r2SCAN gives ScZnGa2 (P4/mmm) a C$_{abs}$/V of a small sphere in water (400–700 nm) of 9.6 μm²/μm³ and a C$_{abs}$/V of a small sphere in water (700–1350 nm) of 4.4 μm²/μm³. r2SCAN gives intermetallic Ti$_3$Au$_2$Al (P4/mmm, no. 123) a C$_{abs}$/V of a small sphere in water (400–700 nm) of 17 μm²/μm³ and a C$_{abs}$/V of a small sphere in water (700–1350 nm) of 6.3 μm²/μm³. r2SCAN gives intermetallic Ta$_2$V$_4$W$_5$ (P-1, no. 2) a C$_{abs}$/V of a small sphere in water (400–700 nm) of 12 μm²/μm³ and a C$_{abs}$/V of a small sphere in water (700–1350 nm) of 4.7 μm²/μm³. r2SCAN gives ScCo$_2$RhC (scandium cobalt rhodium carbide) (P4/mmm, no. 123) a C$_{abs}$/V of a small sphere in water (400–700 nm) of 12 μm²/μm³ and a C$_{abs}$/V of a small sphere in water (700–1350 nm) of 3.8 μm²/μm³. r2SCAN+rVV10 gives Zr$_4$PTe$_5$ (C2/m, no. 12) a C$_{abs}$/V of a small sphere in water (400–700 nm) of 17 μm²/μm³ and a C$_{abs}$/V of a small sphere in water (700–1350 nm) of 4.5 μm²/μm³. r2SCAN gives Pt4Cu5Al (P-1) a C$_{abs}$/V of a small sphere in water (400–700 nm) of 17 μm²/μm³ and a C$_{abs}$/V of a small sphere in water (700–1350 nm) of 5.1 μm²/μm³. r2SCAN gives intermetallic Mg$_7$Au$_2$Ga (P3m1, no. 156) a C$_{abs}$/V of a small sphere in water (400–700 nm) of 13 μm²/μm³ and a C$_{abs}$/V of a small sphere in water (700–1350 nm) of 5.2 μm²/μm³. r2SCAN gives intermetallic NbNi$_4$Au (F-43m, no. 216) a C$_{abs}$/V of a small sphere in water (400–700 nm) of 12 μm²/μm³ and a C$_{abs}$/V of a small sphere in water (700–1350 nm) of 3.1 μm²/μm³.